DFT results

Formula & Space group & Case & experimental value & Theory & Remark & Result \\
\hline
Mg-doped wurtzite ZnO with Mg on 50% of cation sites & - & (0001) film, +1% epitaxial strain, one Zn₂₄Mg₂₄O₄₈ SQS supercell & - & DFT (r2SCAN) & not checked against measurements & a 3.287 angstrom; cell parameter c 5.089 angstrom \\
Hf₂Ga & I4/mcm & - & a = 6.686, c = 5.295 Å (Al2Cu type) & DFT (r2SCAN) & - & lattice constant a 6.681 angstrom; cell parameter along the c axis 5.266 angstrom \\
gadolinium-doped Hf₀.₅Zr₀.₅O₂ in the polar Pca2_1 phase, Gd on 6.25% of cation sites with compensating V_O on 1.56% of O sites & - & (001) film, +3% epitaxial strain, one Hf₁₅Zr₁₅Gd₂O₆₃ SQS supercell & - & DFT (LDA) & not checked against measurements & a 5.369 angstrom; b lattice parameter 5.166 angstrom; cell parameter c 4.949 angstrom \\
antimony-doped ZrO₂ in the polar Pca2_1 phase, Sb on 6.25% of cation sites with compensating V_O on 1.56% of O sites & - & cell and ions relaxed to zero stress, single Zr₃₀Sb₂O₆₃ SQS cell & - & DFT (r2SCAN) & not checked against measurements & a 5.313 angstrom; b lattice parameter 5.082 angstrom; cell parameter c 5.115 angstrom \\